Simulation summary

[PBEsol ΔSCF on r2SCAN+rVV10 geometries] am-Al2O3 with a surface F concentration of 7.2 at./nm², surface Al atom (bonded to F and 3 O; 1.6 Å below the adsorbate-free surface's top heavy atom) beside intact adsorbed AlMe2Cl, adsorbed at a surface density of 0.90 × 10¹⁴ per cm² (remark: its lab check passed, but had no case like this; one small patch, and a learned potential made the glass; the surface is metastable, as it has a lower form; its calibration, in a metal, may not carry over; a bond of the surface opens): Al 2p3/2 binding energy (referenced to the vacuum level of the adsorbate-free surface, calibrated to one measured line) = 80.79 eV